DFT results

| formula | space group | theory | result |
|---|---|---|---|
| LaAu5 | F-43m, No. 216 | DFT (PBEsol) | electron-phonon resistivity at room temperature along the direction of highest conductivity 46.38 uOhm cm; ρ_max/ρ_min over crystal directions 1.00; ρph(77 K) from Ziman's resistivity formula 10.66 uOhm cm; phonon-limited temperature coefficient of resistivity α (300 K) 0.339 % per K; electron mean free time in the Drude model at room temperature 8.1 fs; plasma frequency (PBEsol) 3.61 eV |
| Mg2Al2PbC2 | P-3m1, No. 164 | r²SCAN+rVV10 | heat of formation -0.14 eV per atom |
| Li3Pd2 | R-3m | DFT (PBEsol) | 300 K nanowire resistivity for a square cross section 8 nm on a side 7.2 uOhm cm |
| Rb2NaTlBr6 | Fm-3m | r²SCAN+rVV10 | electron effective mass for density of states calculations 0.30 mₑ; lightest principal electron mass 0.32 mₑ; electron effective mass in the heaviest direction 0.32 mₑ; CB to CB+1 separation ΔE at the CBM k-point 3.72 eV; density of states effective mass of holes mdh 6.98 mₑ; smallest principal effective mass of holes 1.84 mₑ |